Computed values

PBEsol predicts that an Os_{Fe} center in FeCo₄Ga₃ [P4/mmm, no. 123] (1 in 4) (remark: doubtful) has a total magnetization of the cell of 19.37 μB.

PBEsol predicts that a Fe_{P} center in enargite-type Cu₃PS₄ (1 in 4) has a total magnetization of the cell of 3 μB and a largest single-site spin moment (m_max) of 2.419 μB.

LDA gives an Y_{Ca} center in perovskite RbCaH₃ (7.14% Y) (remark: doubtful) a total magnetization of the cell of 0.214 μB and a largest single-site spin moment (m_max) of 0.116 μB.

AM05 predicts that a Sb_{Te} center (next to 2 Cd and 2 Mg) in ordered Mg₀.₇₅Cd₀.₂₅Te [P4̄m2, no. 115] (1 in 16) (remark: doubtful) has a total magnetization of the cell of 0.334 μB and a largest single-site spin moment (m_max) of 0.077 μB.

r2SCAN predicts that a Cr_{Sc} center (site 3 of 3) in monoclinic Sc₂O₃ (1 in 12) has a total magnetization of the cell of 3 μB and a largest single-site spin moment (m_max) of 2.548 μB.

r2SCAN gives Cu substituting for Mg in MgAl2O4 spinel [Fd-3m] (25% Cu) a total magnetization of the cell of 1 μB and a largest single-site spin moment (m_max) of 0.713 μB.

HSE06 predicts that a neutral Cuᵢ center in CrAs₂ [Pnn2, no. 34] (36-atom cell) (remark: doubtful) has a total magnetization of the cell of 0.500 μB and a largest single-site spin moment (m_max) of 2.866 μB.

r2SCAN+D3(BJ) gives a Li_{Zn} center (site 2 of 4) in BeZn₄Se₃Te₂ [Imm2, no. 44] (1 in 12) (remark: doubtful) a total magnetization of the cell of 0.167 μB and a largest single-site spin moment (m_max) of 0.029 μB.

r2SCAN gives a Cr_{Y} center in B1 YN (1 in 16) a total magnetization of the cell of 3 μB and a largest single-site spin moment (m_max) of 2.713 μB.

r2SCAN+rVV10 predicts that a neutral Csᵢ center in cubic Cs₂NaFeCl₆ (30-atom cell) has a total magnetization of the cell of 14 μB and a largest single-site spin moment (m_max) of 4.040 μB.

r2SCAN+rVV10 predicts that Pt substituting for In in InN [F-43m] (1 in 27) (remark: doubtful: the run may have ended in a false, metastable or unconverged electronic or spin state) has a total magnetization of the cell of 1 μB and a largest single-site spin moment (m_max) of 0.432 μB.

rVV10 predicts that Cr substituting for Pt in HfZrPtSe6 [Cm] (25% Cr) (remark: doubtful: the moment doesn't fit the electron count, so bands are partly filled on this k-mesh) has a total magnetization of the cell of 2.78 μB and a largest single-site spin moment (m_max) of 2.722 μB.